{"compound": "ZrSe₂", "system": "sheet", "method": "LAK", "ionization potential [eV]": 6.16}
{"compound": "InSbSeTe₂", "system": "sheet, in-plane strain: -1%, biaxial", "method": "GGA-PBE", "remark": "doubtful: the k-points may have missed a band edge, or a crossing of bands", "ionization potential [eV]": 5.34}
{"compound": "Bi₂Sb₂SeS₂Te₃", "system": "sheet", "method": "GGA-PBE", "ionization potential [eV]": 5.40}
{"compound": "W₂S₃Se", "system": "sheet, in-plane strain: +1%, biaxial", "method": "GGA-PBE", "remark": "doubtful", "ionization potential [eV]": 5.75}
{"compound": "In₃GaSe₄", "system": "sheet, uniaxial ΔL/L_0 = +2.4% along the in-plane direction orthogonal to a shortest lattice vector", "method": "GGA-PBE", "remark": "doubtful", "ionization potential [eV]": 5.90}
{"compound": "HfZrO3Te", "system": "sheet, -1% uniaxial strain along a shortest lattice vector", "method": "GGA-PBEsol", "remark": "doubtful", "ionization potential [eV]": 5.18}
{"compound": "Zr4S5Se3", "system": "sheet, +3.2% biaxial strain in its plane", "method": "GGA-PBEsol", "ionization potential [eV]": 6.16}
{"compound": "CdPbO₂", "system": "sheet, in-plane strain: +2%, biaxial", "method": "GGA-PBEsol", "ionization potential [eV]": 3.96}
{"compound": "PtTe2", "system": "sheet", "method": "r²SCAN", "ionization potential [eV]": 4.92}
{"compound": "Ge₂SSe", "system": "sheet", "method": "GGA-PBEsol", "ionization potential [eV]": 4.38}
{"compound": "HfSn3S8", "system": "sheet", "method": "rSCAN", "ionization potential [eV]": 7.03}
{"compound": "GeBi₂S₂Te₂", "system": "sheet", "method": "GGA-PBE", "ionization potential [eV]": 5.06}
{"compound": "MoTe₄Br", "system": "sheet, uniaxial ΔL/L_0 = +1% along the in-plane direction orthogonal to a shortest lattice vector", "method": "r²SCAN", "ionization potential [eV]": 5.24}
{"compound": "SnPt₂S₂Te₃Se", "system": "sheet, uniaxial strain ε_xx = -2.4%, x ∥ shortest lattice vector", "method": "r²SCAN+rVV10", "remark": "doubtful", "ionization potential [eV]": 5.42}
{"compound": "CrI3", "system": "sheet", "method": "r²SCAN", "ionization potential [eV]": 6.14}
{"compound": "Hf₃S₄Se₂", "system": "sheet, in-plane strain: -1.5%, biaxial", "method": "HSE06@PBE", "ionization potential [eV]": 6.32}
{"compound": "CdNi₂Br₆", "system": "sheet, uniaxial ΔL/L_0 = +1% along the in-plane direction orthogonal to a shortest lattice vector", "method": "GGA-PBEsol", "ionization potential [eV]": 6.03}
{"compound": "GeS2", "system": "sheet", "method": "PBE+SOC", "ionization potential [eV]": 5.68}
{"compound": "Ga₄TeSeS₂", "system": "sheet, in-plane strain: +1%, biaxial", "method": "LDA", "remark": "doubtful", "ionization potential [eV]": 5.69}
{"compound": "CrSBr", "system": "sheet, uniaxial ΔL/L_0 = -2.4% along the in-plane direction orthogonal to a shortest lattice vector", "method": "MS2", "ionization potential [eV]": 6.43}
{"compound": "InSbTe3", "system": "sheet", "method": "GGA-PBE", "remark": "doubtful", "ionization potential [eV]": 4.94}
{"compound": "SnS₂", "system": "sheet", "method": "WC", "ionization potential [eV]": 6.75}
{"compound": "Bi₃SbTe₆", "system": "sheet, in-plane strain: +2.4%, biaxial", "method": "GGA-PBEsol", "ionization potential [eV]": 5.37}
{"compound": "WMoSeTe₃", "system": "sheet", "method": "r²SCAN+rVV10", "remark": "doubtful", "ionization potential [eV]": 4.93}